Ga2STe2 [Imm2], (100) surface, 12.3 Å film / SG4 / ionization potential: 5.4 eV
Ge3Si [Pmm2], (010) surface, 19.5 Å film, hydrogen-capped / LDA / ionization potential: 3.7 eV
YMoN3 [P21/m], (110) surface, 6.0 Å film / r2SCAN+rVV10 / ionization potential: 5.7 eV
(100)-oriented Tl3ClBr2 surface [Immm], film thickness 11.5 Å / LDA / ionization potential: 5.6 eV
RbCrVCl6, (11-20) film, about 9 Å thick, with F for the outermost Cl / HSE06 (remark: doubtful: the cells may differ in a second way, such as a distortion that only some of them made, so their differences needn't come from the stated change) / ionization potential: 4.9 eV
(001)-oriented Sr2CrN3 surface [P-1], film thickness 6.0 Å / HISS / ionization potential: 4.3 eV
(11-20)-oriented LaYAsSb surface [R3m], film thickness 4.3 Å / HSE12s / ionization potential: 4.5 eV
B4P2AsSb [R3m], (11-20) surface, 6.7 Å film / PBEsol / ionization potential: 5.2 eV
WTe2 [P-6m2], 2D sheet, 2 monolayers / rVV10 / ionization potential: 4.8 eV
(11-20)-oriented NbCuSe2 surface [P6_3mc], film thickness 3.5 Å / HSE06 / ionization potential: 5.0 eV
W2SnS5Te [Cm], 2D sheet, 2 monolayers / r2SCAN+rVV10 (remark: doubtful) / ionization potential: 6.0 eV
InGaPAs [Pmm2], (100) surface, 10.1 Å film / HSE06 / ionization potential: 5.3 eV
CsZnAs [P-6m2], (11-20) surface, 4.2 Å film / r2SCAN+SOC / ionization potential: 3.0 eV
(100)-oriented BaNiAuP surface [P4/nmm], film thickness 3.9 Å / HISS / ionization potential: 4.9 eV
CsBr2 [I4/mmm], (110) surface, 6.9 Å film / PBEsol / ionization potential: 5.6 eV
(10-10)-oriented LiRhSe2 surface [P-3m1], film thickness 9.8 Å / HSE06 / ionization potential: 5.7 eV
(11-20)-oriented BaZnOS surface [P3m1], film thickness 6.0 Å / HSE06 / ionization potential: 5.1 eV
(11-20)-oriented Ba2BiI surface [R-3m], film thickness 12.6 Å / WC / ionization potential: 3.3 eV
(100)-oriented Mg2ZnS2Se surface [Cmc2_1], film thickness 17.9 Å / HSE06 / ionization potential: 6.6 eV
(11-20)-oriented Pb3Sn2STe4 surface [R3m], film thickness 4.4 Å / LDA / ionization potential: 4.9 eV
(100)-oriented Ba2CdP2 surface [Cmc2_1], film thickness 8.9 Å / r²SCAN / ionization potential: 3.3 eV
(110)-oriented wolframite NiWO4 surface, film thickness 7.1 Å / HSE06 (remark: not the ground state) / ionization potential: 8.7 eV
(11-20)-oriented NaLiBe2As2 surface [P-3m1], film thickness 5.7 Å / r²SCAN / ionization potential: 4.7 eV
RhPCl2 [P3m1], sheet, 1 layer / HISS (remark: doubtful) / ionization potential: 8.3 eV